DFT results

Q: What does PET-MAD-S 1.6 (machine-learned potential) give for MgBeSe₂ [R3̄m, #166]?
A: The C11 is 106.0 GPa, the C12 is 73.85 GPa, the C13 is 33.01 GPa, the C33 is 171.5 GPa and the C44 is 38.67 GPa.

Task: estimate the SevenNet-0 (machine-learned potential) result for PbGeCO [P3m1, #156].
Answer: C11 89.87 GPa, C12 100.6 GPa, C13 16.58 GPa, C33 39.43 GPa and C44 2.72 GPa

Task: estimate the GFN1-xTB (tight binding) result for Ag₅FCl₄ [I4/mmm, #139].
Answer: C11 75.32 GPa, C12 51.69 GPa, C13 39.18 GPa, C33 93.84 GPa and C44 -11.02 GPa

Q: What does PET-MAD-S 1.6 (machine-learned potential) give for CaMgF4 [P4/mmm] (remark: doubtful: the cell is unstable against strain in DFT)?
A: The C11 is 143.5 GPa, the C12 is 102.3 GPa, the C13 is 48.82 GPa, the C33 is 226.5 GPa and the C44 is -149.5 GPa.

Task: estimate the PBEsol result for AuNiZn₂ [Fm3̄m, #225] (remark: doubtful: the cell is unstable against strain in DFT).
Answer: C11 145.6 GPa, C12 162.2 GPa and C44 73.92 GPa

Task: estimate the SevenNet-l3i5 (machine-learned potential) result for InBN₂ [R3m, #160].
Answer: C11 131.4 GPa, C12 270.8 GPa, C13 124.9 GPa, C33 462.4 GPa and C44 59.15 GPa

Task: estimate the PBEsol result for KPO₃ [R3m, #160] (under 2 GPa).
Answer: C11 61.90 GPa, C12 18.81 GPa, C13 10.66 GPa, C33 30.64 GPa and C44 6.13 GPa

Task: estimate the PET-OMat-S (machine-learned potential) result for Sr₂LaFeO₆ [R3̄, #148].
Answer: C11 154.6 GPa, C12 101.6 GPa, C13 66.79 GPa, C33 165.8 GPa and C44 8.57 GPa

Q: What does PET-OMat-S (machine-learned potential) give for ordered Hg₀.₅Zn₀.₅Al₃ [P4/mmm, #123]?
A: The C11 is 93.83 GPa, the C12 is 55.43 GPa, the C13 is 50.61 GPa, the C33 is 91.08 GPa and the C44 is -13.20 GPa.

Task: estimate the MACE-MPA-0 (machine-learned potential) result for PbZnS₂ [P3m1, #156].
Answer: C11 60.99 GPa, C12 25.43 GPa, C13 20.49 GPa, C33 63.75 GPa and C44 -8.59 GPa

Q: What does SevenNet-0 (machine-learned potential) give for Cr [Fm-3m] (remark: doubtful: the cell is unstable against strain in DFT)?
A: The C11 is 116.4 GPa, the C12 is 174.2 GPa and the C44 is -12.94 GPa.

Task: estimate the PET-OMat-S (machine-learned potential) result for Ca2CuS3 [P-6].
Answer: C11 48.84 GPa, C12 71.16 GPa, C13 17.29 GPa, C33 48.75 GPa and C44 -2.79 GPa